DFT results

Na2Be2F7 (C2/m) / r2SCAN / theoretical minimum direct band gap: 1.10 eV